Computed values

According to ωB97M-V/C-PCM//B3LYP-D4, the splitting of the Si–N linkage of Si(NH₂)₂(OH)-N(SiH₃)₂ (a molecular model of silicon nitride) by a pair of HF molecules in aqueous media (3 further explicit waters, etchant at 1 mol/L, its parts already together, associative path) (remark: this method missed its lab check; the change with temperature is unreliable; probably overstates the barrier, as another protonated group would leave first; ωB97M-V's Si-N barriers are far below those from measured etch rates) has a log10 of the per-bond transition state theory rate in s⁻¹ at 80 °C with 1 M preformed etchant complex of 1.8. According to LC-ωPBE-D3(BJ)/SMD//B3LYP-D4, the Si–H bond-breaking reaction of Si(SiH₃)₃–H, a cluster model for Si, with F⁻(aq) (no further explicit waters, etchant at 1 mol/L, associative path) (remark: this method missed its lab check; the change with temperature is unreliable; rough, as its top isn't a saddle; with so few waters the barrier may be far off) has a log10(k_Eyring/s⁻¹) per bond at 80 °C with 1 mol/L etchant of -1.1. At the ωB97M-V/C-PCM//B3LYP-D4 level, Sc-N bond breaking by HF₂⁻(aq) in ScN modeled as a ScCl₂(H₂O)-NHSc(OH)₂(H₂O) cluster (3 further explicit waters, etchant at 1 mol/L, a path on which the metal first binds the new group) (remark: this method missed its lab check; the change with temperature is unreliable; rough, as its top isn't a saddle; the metal has fewer neighbors than in many solids, so may react far more easily than its film; the metal may hold too few waters; ωB97M-V's barriers on metals are below measured ones; forms with a further bridge, which can be much lower, were left out) shows a log10(k_Eyring/s⁻¹) per bond at 80 °C with 1 mol/L etchant of 3.7. At the ωB97M-V/C-PCM//B3LYP-D4 level, the aqueous cleavage of the Si-Sb bond of SiH2(OH)-SbH2 (a cluster model of antimony-doped silicon) by acid hydrolysis with H3O⁺ (3 further explicit waters, etchant at 1 mol/L, associative path) (remark: this method missed its lab check; the change with temperature is unreliable; probably too high, as the hydronium must stay beside the bond) shows a log10(k_Eyring/s⁻¹) per bond at 80 °C with 1 mol/L etchant of -7.1 and a log10(k_Eyring/s⁻¹) per bond at 160 °C with 1 mol/L etchant of -4.9. According to LC-ωPBE-D3(BJ)/SMD//B3LYP-D4, acid hydrolysis of the Ga–N bond in the GaN cluster model Ga(OH)F(H₂O)-NHGa(OH)₂(H₂O) by aqueous H₃O⁺ (3 further explicit waters, etchant at 1 mol/L, hydrolysis) (remark: this method missed its lab check; the change with temperature is unreliable; the metal has fewer neighbors than in many solids, so may react far more easily than its film; the metal may hold too few waters; ωB97M-V's barriers on metals are below measured ones; forms with a further bridge, which can be much lower, were left out) has a log10(k_Eyring/s⁻¹) per bond at 80 °C with 1 mol/L etchant of 2.9 and a log10(k_Eyring/s⁻¹) per bond at 160 °C with 1 mol/L etchant of 2.8. At the LC-ωPBE-D3(BJ)/SMD//B3LYP-D4 level, Si-Ge bond oxidation by H₂O₂ + NH₃ in water (SiGe, cluster model SiH₂(OH)-GeH₃) (3 further explicit waters, etchant at 1 mol/L, its parts already together, multistep oxidation) (remark: this method missed its lab check; the change with temperature is unreliable; ωB97M-V's barriers for Ge and SiGe are far above those from measured etch rates) shows a log10 of the per-bond transition state theory rate in s⁻¹ at 80 °C with 1 M preformed etchant complex of 1.6. According to PBE0-D3(BJ)/SMD//B3LYP-D4, OH⁻ attack in water that cleaves the Ge–O bond of Ge(OH)₃-OSiH₃ (a molecular model of SiGe oxide) (1 further explicit water, etchant at 1 mol/L, associative path) (remark: this method missed its lab check; the change with temperature is unreliable; with so few waters the barrier may be far off) has a log10(k_Eyring/s⁻¹) per bond at 80 °C with 1 mol/L etchant of 7.9. At the r2SCAN-D4/SMD//B3LYP-D4 level, the aqueous-phase reaction of F⁻ with the zirconium silicate model cluster SiF₃–OZr(OH)₃ that breaks the Si–O bond (3 further explicit waters, etchant at 1 mol/L, associative path) (remark: this method missed its lab check; the change with temperature is unreliable; the metal has fewer neighbors than in many solids, so may react far more easily than its film; the metal may hold too few waters; forms with a further bridge, which can be much lower, were left out) shows a log10(k_Eyring/s⁻¹) per bond at 80 °C with 1 mol/L etchant of 7.1. At the r2SCAN-D4/SMD//B3LYP-D4 level, water-driven Si-H bond cleavage of the silicon native oxide model Si(OSiH₃)₂(SiH₃)-H in aqueous solution with NH₃ assisting (3 further explicit waters, etchant at 1 mol/L, associative path) (remark: this method missed its lab check; the change with temperature is unreliable) shows a log10(k_Eyring/s⁻¹) per bond at 80 °C with 1 mol/L etchant of 5.0. At the ωB97M-V/SMD//B3LYP-D4 level, the aqueous cleavage of the Al-O bond of [Al(OH)3-OSi(OH)3]⁻ (a cluster model of a silicate of Al) by H2O2 (keeping its O-O bond) (3 further explicit waters, etchant at 1 mol/L, a path on which the metal first binds the new group) (remark: this method missed its lab check; the metal has fewer neighbors than in many solids, so may react far more easily than its film; the metal may hold too few waters; ωB97M-V's barriers on metals are below measured ones; forms with a further bridge, which can be much lower, were left out) shows a log10(k_Eyring/s⁻¹) per bond at 25 °C with 1 mol/L etchant of 0.1. According to ωB97M-V/C-PCM//B3LYP-D4, aqueous HF–HCl etching of the Si-O bond of Si(OH)₂-O in the ring cluster Si(OH)₂O(SiH₂O) (model of strained SiO₂) (3 further explicit waters, etchant at 1 mol/L, its parts already together, associative path) (remark: this method missed its lab check; the change with temperature is unreliable) has a log10 of the per-bond transition state theory rate in s⁻¹ at 80 °C with 1 M preformed etchant complex of 7.0. According to LC-ωPBE-D3(BJ)/SMD//B3LYP-D4, hydrolysis of the Mo–O bond in the MoO₃ cluster model MoO₂(OH)-OMoO₂OH by H2O in aqueous solution (4 further explicit waters, in pure water, hydrolysis) (remark: this method missed its lab check; the change with temperature is unreliable; the metal has fewer neighbors than in many solids, so may react far more easily than its film; the metal may hold too few waters; ωB97M-V's barriers on metals are below measured ones; forms with a further bridge, which can be much lower, were left out) has a log10 of the reaction rate per bond in 1/s from the Eyring equation for pure water at 80 °C of 8.0 and a log10 of the reaction rate per bond in 1/s from the Eyring equation for pure water at 160 °C of 6.8. At the r2SCAN-D4/SMD//B3LYP-D4 level, the aqueous cleavage of the Si-N bond of Si(OPO(OH)2)(OH)2-NHSiH3 (a cluster model of nitride in phosphoric acid) by HF with H3PO4 (3 further explicit waters, etchant at 1 mol/L, its parts already together, associative path) (remark: this method missed its lab check; the change with temperature is unreliable; ωB97M-V's Si-N barriers are far below those from measured etch rates) shows a log10 of the per-bond transition state theory rate in s⁻¹ at 80 °C with 1 M preformed etchant complex of 4.3 and a log10 of the per-bond transition state theory rate in s⁻¹ at 160 °C with 1 M preformed etchant complex of 5.9. At the ωB97M-V/C-PCM//B3LYP-D4 level, splitting of Si(OH)₃–CH₃ (a cluster mimicking low-k organosilica) at the Si–C bond by OH⁻ under aqueous conditions (no further explicit waters, etchant at 1 mol/L, associative path) (remark: this method missed its lab check; the change with temperature is unreliable; B3LYP-D4 and ωB97M-V disagree, so the saddle may be misplaced; with so few waters the barrier may be far off) shows a log10(k_Eyring/s⁻¹) per bond at 80 °C with 1 mol/L etchant of -2.0. According to ωB97M-V/C-PCM//B3LYP-D4, H₃PO₄-induced Y–O bond scission in Y(OH)₂(H₂O)-OSi(OH)₃ (a cluster representing yttrium silicate) in water (3 further explicit waters, etchant at 1 mol/L, a path on which the metal first binds the new group) (remark: this method missed its lab check; the change with temperature is unreliable; the metal has fewer neighbors than in many solids, so may react far more easily than its film; the metal may hold too few waters; ωB97M-V's barriers on metals are below measured ones; forms with a further bridge, which can be much lower, were left out) has a log10(k_Eyring/s⁻¹) per bond at 80 °C with 1 mol/L etchant of 6.8 and a log10(k_Eyring/s⁻¹) per bond at 160 °C with 1 mol/L etchant of 8.0. According to ωB97M-V/C-PCM//B3LYP-D4, the combined attack of HF and H₃O⁺ on a HfF₃-OHf(OH)₃ cluster representing HfO₂ with Hf–O bond rupture in aqueous medium (3 further explicit waters, etchant at 1 mol/L, its parts already together, a path on which the metal first binds the new group) (remark: this method missed its lab check; the change with temperature is unreliable; the metal has fewer neighbors than in many solids, so may react far more easily than its film; the metal may hold too few waters; ωB97M-V's barriers on metals are below measured ones; forms with a further bridge, which can be much lower, were left out) has a log10 of the per-bond transition state theory rate in s⁻¹ at 80 °C with 1 M preformed etchant complex of 7.4. According to ωB97M-V/C-PCM//B3LYP-D4, acid hydrolysis of the Si–O bond in the SiO₂ cluster model Si(OSiH₃)(OH)₂-OSiH₃ by aqueous H₃O⁺ (no further explicit waters, etchant at 1 mol/L, associative path) (remark: this method missed its lab check; the change with temperature is unreliable; with so few waters the barrier may be far off) has a log10(k_Eyring/s⁻¹) per bond at 80 °C with 1 mol/L etchant of 4.2 and a log10(k_Eyring/s⁻¹) per bond at 160 °C with 1 mol/L etchant of 5.1. According to PBE0-D3(BJ)/SMD//B3LYP-D4, the scission of the Si-N bond of SiF₃-N(SiH₃)₂ (a Si3N4 model cluster) by OH⁻ in aqueous solution (1 further explicit water, etchant at 1 mol/L, associative path) (remark: this method missed its lab check; the change with temperature is unreliable; with so few waters the barrier may be far off; ωB97M-V's Si-N barriers are far below those from measured etch rates) has a log10(k_Eyring/s⁻¹) per bond at 80 °C with 1 mol/L etchant of -0.1. According to LC-ωPBE-D3(BJ)/SMD//B3LYP-D4, H₃PO₄-mediated Ti–O bond scission in the TiO₂ model cluster Ti(OH)₃-OTi(OH)₃ in water (1 further explicit water, etchant at 1 mol/L, a path on which the metal first binds the new group) (remark: this method missed its lab check; the change with temperature is unreliable; rough, as its top isn't a saddle; B3LYP-D4 and ωB97M-V disagree, so the saddle may be misplaced; the metal has fewer neighbors than in many solids, so may react far more easily than its film; the metal may hold too few waters; ωB97M-V's barriers on metals are below measured ones; forms with a further bridge, which can be much lower, were left out) has a log10(k_Eyring/s⁻¹) per bond at 80 °C with 1 mol/L etchant of 5.8 and a log10(k_Eyring/s⁻¹) per bond at 160 °C with 1 mol/L etchant of 6.9. At the PBE0-D3(BJ)/SMD//B3LYP-D4 level, the aqueous cleavage of the Si-P bond of SiH2(OH)-PH2 (a cluster model of phosphorus-doped silicon) by acid hydrolysis with H3O⁺ (3 further explicit waters, etchant at 1 mol/L, direct path with no adduct) (remark: this method missed its lab check; the change with temperature is unreliable; probably too high, as the hydronium must stay beside the bond) shows a log10(k_Eyring/s⁻¹) per bond at 80 °C with 1 mol/L etchant of 1.7 and a log10(k_Eyring/s⁻¹) per bond at 160 °C with 1 mol/L etchant of 2.1. At the PBE0-D3(BJ)/SMD//B3LYP-D4 level, the aqueous cleavage of the Ge-Ge bond of Ge(OH)₃-GeH₃ (a cluster model of germanium) by acid hydrolysis with H₃O⁺ (3 further explicit waters, etchant at 1 mol/L, associative path) (remark: this method missed its lab check; the change with temperature is unreliable; probably too high, as the hydronium must stay beside the bond; ωB97M-V's barriers for Ge and SiGe are far above those from measured etch rates) shows a log10(k_Eyring/s⁻¹) per bond at 80 °C with 1 mol/L etchant of -18.7 and a log10(k_Eyring/s⁻¹) per bond at 160 °C with 1 mol/L etchant of -15.0. According to r2SCAN-D4/SMD//B3LYP-D4, the aqueous cleavage of the Ge-Ge bond of GeH2-Ge on an edge of a ten-atom cage cut from germanium and capped with H, as on a (100) face (a cluster model of germanium) by HF2⁻ (3 further explicit waters, etchant at 1 mol/L, direct path with no adduct) (remark: this method missed its lab check; the change with temperature is unreliable; rough, as its top isn't a saddle; ωB97M-V's barriers for Ge and SiGe are far above those from measured etch rates) has a log10(k_Eyring/s⁻¹) per bond at 80 °C with 1 mol/L etchant of -9.1. At the PBE0-D3(BJ)/SMD//B3LYP-D4 level, the combined attack of HF and H₃O⁺ on a Ga(NH₂)₂(NH₃)-NHGa(NH₂)₂(NH₃) cluster representing GaN with Ga–N bond rupture in aqueous medium (3 further explicit waters, etchant at 1 mol/L, its parts already together, a path on which the metal first binds the new group) (remark: this method missed its lab check; the change with temperature is unreliable; the metal has fewer neighbors than in many solids, so may react far more easily than its film; the metal may hold too few waters; ωB97M-V's barriers on metals are below measured ones; forms with a further bridge, which can be much lower, were left out) shows a log10 of the per-bond transition state theory rate in s⁻¹ at 80 °C with 1 M preformed etchant complex of 3.2. According to ωB97M-V/C-PCM//B3LYP-D4, HF-mediated Ti–O bond scission in the TiO₂ model cluster Ti(OH)₃-OTi(OH)₃ in water (no further explicit waters, etchant at 1 mol/L, a path on which the metal first binds the new group) (remark: this method missed its lab check; the change with temperature is unreliable; the metal has fewer neighbors than in many solids, so may react far more easily than its film; the metal may hold too few waters; ωB97M-V's barriers on metals are below measured ones; forms with a further bridge, which can be much lower, were left out) has a log10(k_Eyring/s⁻¹) per bond at 80 °C with 1 mol/L etchant of 0.0. At the LC-ωPBE-D3(BJ)/SMD//B3LYP-D4 level, the cleavage of the Si–O bond in Si(CH₂Cl)(CH₃)₂-OSiH₃ (a model cluster for a silylated oxide or low-k dielectric) by aqueous OH⁻ (3 further explicit waters, etchant at 1 mol/L, associative path) (remark: this method missed its lab check; the change with temperature is unreliable) shows a log10(k_Eyring/s⁻¹) per bond at 80 °C with 1 mol/L etchant of 0.3. According to ωB97M-V/C-PCM//B3LYP-D4, HCl-mediated Ga–O bond scission in the Ga₂O₃ model cluster GaF₂(H₂O)-OGa(OH)₂(H₂O) in water (3 further explicit waters, etchant at 1 mol/L, its parts already together, a path on which the metal first binds the new group) (remark: this method missed its lab check; the change with temperature is unreliable; the metal has fewer neighbors than in many solids, so may react far more easily than its film; the metal may hold too few waters; ωB97M-V's barriers on metals are below measured ones; forms with a further bridge, which can be much lower, were left out) has a log10 of the per-bond transition state theory rate in s⁻¹ at 80 °C with 1 M preformed etchant complex of 5.8. At the ωB97M-V/C-PCM//B3LYP-D4 level, the aqueous oxidation of the Si-H bond of Si-H on the dimer of a nine-atom cage cut from Si(100) and capped with H (a cluster model of silicon) by H2O2 with F⁻ (3 further explicit waters, etchant at 1 mol/L, its parts already together, multistep oxidation) (remark: this method missed its lab check; the change with temperature is unreliable) shows a log10 of the per-bond transition state theory rate in s⁻¹ at 80 °C with 1 M preformed etchant complex of -7.3. According to r2SCAN-D4/SMD//B3LYP-D4, Hf-O bond scission by aqueous HF₂⁻ in Hf(OSiH₃)₂(OH)-OSiH₃ (a model cluster for Hf silicate) (3 further explicit waters, etchant at 1 mol/L, a path on which the metal first binds the new group) (remark: this method missed its lab check; the change with temperature is unreliable; the metal has fewer neighbors than in many solids, so may react far more easily than its film; the metal may hold too few waters; ωB97M-V's barriers on metals are below measured ones; forms with a further bridge, which can be much lower, were left out) has a log10(k_Eyring/s⁻¹) per bond at 80 °C with 1 mol/L etchant of 4.1. According to DLPNO-CCSD(T)/CBS//B3LYP-D4 plus ωB97M-V/SMD solvation, the aqueous cleavage of the Si-O bond of Si(OH)2F-OSiH3 (a cluster model of SiO2) by F⁻ (2 further explicit waters, etchant at 1 mol/L, associative path) (remark: this method missed its lab check; the change with temperature is unreliable) has a log10(k_Eyring/s⁻¹) per bond at 80 °C with 1 mol/L etchant of 4.8. At the ωB97M-V/C-PCM//B3LYP-D4 level, the aqueous cleavage of the Si-O bond of Si(C(CH3)3)(OH)2-OSiH3 (a cluster model of a low-k film or a silane's monolayer) by water (3 further explicit waters, in pure water, associative path) (remark: this method missed its lab check; the change with temperature is unreliable) shows a log10 of the reaction rate per bond in 1/s from the Eyring equation for pure water at 80 °C of -7.3 and a log10 of the reaction rate per bond in 1/s from the Eyring equation for pure water at 160 °C of -5.4. According to r2SCAN-D4/SMD//B3LYP-D4, Al-As bond breaking by OH⁻(aq) in AlAs modeled as an Al(OH)₂(H₂O)-AsH₂ cluster (3 further explicit waters, etchant at 1 mol/L, hydrolysis) (remark: this method missed its lab check; the change with temperature is unreliable; the metal has fewer neighbors than in many solids, so may react far more easily than its film; the metal may hold too few waters; ωB97M-V's barriers on metals are below measured ones) has a log10(k_Eyring/s⁻¹) per bond at 80 °C with 1 mol/L etchant of 9.8. According to PBE0-D3(BJ)/SMD//B3LYP-D4, the aqueous cleavage of the Si-Si bond of SiH(OSiH3)(SiH3)-SiH3 (a cluster model of silicon's native oxide) by HF2⁻ with NH4⁺ (3 further explicit waters, etchant at 1 mol/L, its parts already together, associative path) (remark: this method missed its lab check; the change with temperature is unreliable; B3LYP-D4 and ωB97M-V disagree, so the saddle may be misplaced) has a log10 of the per-bond transition state theory rate in s⁻¹ at 80 °C with 1 M preformed etchant complex of -1.4.